Calculated properties

With DFT (r2SCAN), we obtain for Hf24BAs48 in #6 (no spin) an enthalpy of formation of -0.8 eV per atom.
With DFT (r2SCAN), we obtain for LiScCuAl(111) in #216 a γ_surf of 1.4 J/m².
With DFT (r2SCAN), we obtain for TaRhSi in #62 an E_ads(H) from r2SCAN of -0.88 eV and an E_ads(H) − E_ads(OH) (r²SCAN) of 0.69 eV.
Calculations on the (100) surface of CsAuSnS3 in P4/mcc with r2SCAN+rVV10 yield a γ_surf of 0.2 J/m².